Simulation summary

We ran r2SCAN meta-GGA on Au on Si's site near the interface of SiO2 on Si0.75Ge0.25(001) strained to Si (located in Si<sub>0.75</sub>Ge<sub>0.25</sub>, interface 1 at a distance of 3.6 Å) (remark: one site in one model; one charge is only metastable) and found that its transition level above valence band of Si0.75Ge0.25 (+1/0) is -0.23 eV and its transition level above valence band of Si0.75Ge0.25 (-1/-2) is 0.92 eV.

When the electrode reaction [Cu(C<sub>4</sub>H<sub>5</sub>NO<sub>4</sub>)(H<sub>2</sub>O)<sub>2</sub>] + e⁻ = [Cu(C<sub>4</sub>H<sub>5</sub>NO<sub>4</sub>)(H<sub>2</sub>O)]⁻ + H<sub>2</sub>O in aqueous solution (ligand, in any protonation state: L-aspartate) is calculated with PBE0-D3(BJ)/SMD//B3LYP-D4 with no outer waters and a literature proton hydration energy (remark: the same calculation in ωB97M-V/SMD missed its lab check; the method's mean absolute error on like measurements is 0.38 V), the standard reduction potential vs SHE is -0.01 V.

When a recoiling Mo atom in MoS<sub>2</sub> (2H stacking, 6 S nearest neighbours, 0 K, 150-atom cell with r2SCAN+rVV10 lattice parameters, initial velocity roughly 3° from [10-10], at 65° to a bond, line of flight passing 1.4 Å from the Mo atom 2.8 Å ahead) is calculated with r2SCAN molecular dynamics (remark: not checked against measurements; from the kinematics of one head-on collision with a free atom), the minimum Xe ion energy to give the threshold recoil (for any lasting damage) is 50.3 eV and the minimum electron energy to give the threshold recoil (for any lasting damage) is 1060 keV.

When a Zn atom (bonded to 4 O; 3.42 Å from the defect) at an O vacancy (charge +2; the missing O was bonded to 3 Ga; nearest metals Ga at 2.7 Å, Ga at 2.7 Å, Ga at 3.3 Å, Zn at 3.3 Å and Ga at 3.3 Å) in amorphous oxide of Ga and Zn in the atomic ratio 2:1 is calculated with r2SCAN meta-GGA (remark: not checked against measurements; a learned potential made the glass; without the cell's charged background, about 0.2 eV higher per unit of positive charge; with the core hole its sign may differ), the initial-state Zn 1s binding-energy shift (relative to its element's mean in the defect-free film) is -0.33 eV and the initial-state Zn 1s binding-energy shift (relative to the same atom without the defect) is -0.09 eV.

We ran r2SCAN meta-GGA on a C dopant on a Zn site (C<sub>Zn</sub>) in Zn<sub>4</sub>SeS<sub>3</sub> in #215 (ordered phase of the alloy) and found that its unpaired electrons (charge +2) is 0.0, its unpaired electrons (charge +1) is 1, its unpaired electrons (charge 0) is 0.0, its unpaired electrons (charge -1) is 1, its unpaired electrons (charge -2) is 0.0 and its local moment on the C atom (charge +1, in its PAW sphere) is 0.42 μB.

When an F atom (bonded to C; one of 6 alike) of intact adsorbed hexafluoroacetylacetone (enol) on pristine In<sub>0.5</sub>Ga<sub>0.5</sub>As(110) (adsorbed at an areal density of 0.69/nm²) is calculated with r2SCAN on r2SCAN+rVV10 geometries (remark: the alloy is an ordered stand-in), the Bader charge of F (ground state) is -0.67 e, the Bader charge of F (with the core hole, counting its charge) is 0.06 e, the adsorbate's gain of Bader electrons with the core hole (which overstates the charge transfer) is 0.20 and the range of the initial-state F 1s shifts over the like atoms (highest less lowest) is 0.36 eV.

When isolated Ni_ad on Mo(110) (biaxial tension, ε = 1.5%) is calculated with r2SCAN+rVV10 (remark: this method missed its lab check on metal adatoms), the adsorption energy from the free atom (negative if bound) is -4.489 eV.

We ran r2SCAN ΔSCF on an O atom (neighbours Ga at 1.85 Å (which has 4 O), Ga at 1.94 Å (4 O), Ga at 2.00 Å (5 O), Zn at 2.13 Å (4 O); 3.28 Å from the defect) at an O vacancy (charge +2; the missing O was bonded to 2 Ga and 1 Zn; nearest metals Ga at 2.7 Å, Ga at 3.2 Å, Ga at 3.3 Å, Zn at 3.4 Å and Ga at 3.5 Å) in amorphous oxide of Ga and Zn in the atomic ratio 1:1 (remark: not checked against measurements; a learned potential made the glass; includes a lasting rearrangement of the glass; without the cell's charged background, about 0.2 eV higher per unit of positive charge) and found that its core-level O 1s binding-energy shift (relative to its element's mean in the defect-free film) is 0.98 eV.

When the etch step (*O)SiF(CH3)2 + HF(g) + NH3(g) → *OH + NH3(g) + SiF2(CH3)2(g) (HF breaking the last Si-O back bond, with NH3 as the proton's relay) on α-cristobalite SiO<sub>2</sub>(101) at a single-silanol coverage of 4.9 groups/nm² (1.63 nm² supercell) is calculated with HSE06-D3(BJ)//r2SCAN+rVV10 with a ωB97M-V cluster correction (remark: r2SCAN+rVV10 missed its lab check on barriers; a barrierless path may exist; a higher saddle may lie on the way), the transition-state energy (relative to the separated reactants) is -0.71 eV and the reverse barrier (from the adsorbed products) is 0.37 eV.

We ran HSE06-D3(BJ)//r2SCAN+rVV10 on the reaction O-H* + SnI4 → O-SnI3* + HI (first ligand exchange) on hydroxylated monoclinic HfO2(-111), with 2.3 terminal OH and 2.3 bridging OH per nm² (1.31 nm² cell) and found that its calculated gap of the thin slab with its surface states (before the step) is 5.93 eV, its highest occupied level of the slab (before the step, relative to vacuum) is -7.75 eV, its lowest unoccupied level of the slab (before the step, relative to vacuum) is -1.82 eV, its calculated gap of the thin slab with its surface states (after the step, with any gaseous product gone) is 3.40 eV, its highest occupied level of the slab (after the step, with any gaseous product gone, relative to vacuum) is -7.21 eV and its lowest unoccupied level of the slab (after the step, with any gaseous product gone, relative to vacuum) is -3.81 eV.

When rock salt AlN with Be on 8.33% of the cation sites and Sn on 8.33% of the cation sites (stress-free, one quasi-random Al40Be4Sn4N48 cell) is calculated with r2SCAN+rVV10, the volume per cation site is 17.05 Å³.

When Ir migration by the vacancy mechanism in TiC in Fm-3m (on C's site, paired with a vacancy of C) is calculated with RPBE on r2SCAN geometries (remark: not checked against measurements), the solute-vacancy binding energy (positive if they attract) is 0.55 eV.

We ran HSE06 hybrid DFT on the Mg–Ca complex (Mg<sub>Al</sub>–Ca<sub>Al</sub>) in sapphire (Al<sub>2</sub>O<sub>3</sub>) (charge -1, spin 1/2, about C1 symmetry, nucleus: Ca with 6 O at 2.08 to 2.33 Å, part of the defect, 2.12 Å from the atom with the most spin) (remark: the isotropic part lacks core polarization) and found that its principal ⁴³Ca hyperfine value (smallest in size) is -10.0 MHz, its principal ⁴³Ca hyperfine value (middle in size) is -10.1 MHz and its principal ⁴³Ca hyperfine value (largest in size) is -22.9 MHz.

When SiCl<sub>4</sub> on Ni/Si-terminated NiSi(111) + 1.9 Me-amd/nm² precoverage (1.54 nm² cell, Me-amd: N,N'-dimethylacetamidinate) is calculated with r2SCAN+rVV10//rev-vdW-DF2 (remark: the same calculation in rev-vdW-DF2 missed its lab check on clean surfaces; the search may have missed a lower arrangement of the layer), the adsorption energy (negative if bound) is -0.56 eV.

When the reaction O-H* + O-Sn(NMe2)3* → (O)2Sn(NMe2)2* + HNMe2 (later ligand exchange; following O-H* + Sn(NMe2)4 → O-Sn(NMe2)3* + HNMe2; the grafted Sn is bonded to one O of the surface) on dimerized silicon (100)-(2×1) whose dimers each carry one hydrogen atom and one OH group, the latter always on the same side of the row (1.18 nm² surface cell) is calculated with HSE06-D3(BJ)//r2SCAN+rVV10 (remark: its k-points omit Γ, so the gap may be too wide; may be largely strain), the calculated gap of the thin slab with its surface states (after the step, with any gaseous product gone) is 1.94 eV, the highest occupied level of the slab (after the step, with any gaseous product gone, relative to vacuum) is -4.64 eV and the lowest unoccupied level of the slab (after the step, with any gaseous product gone, relative to vacuum) is -2.70 eV.

When the decomposition step of surface-bound cyclic CCCHCHCHCH to cyclic CCCCHCHCH plus adsorbed H on Rh(100) is calculated with r2SCAN+rVV10//rev-vdW-DF2 (remark: the same calculation in rev-vdW-DF2 missed its lab check), the activation barrier from the adsorbed reactant is 1.66 eV.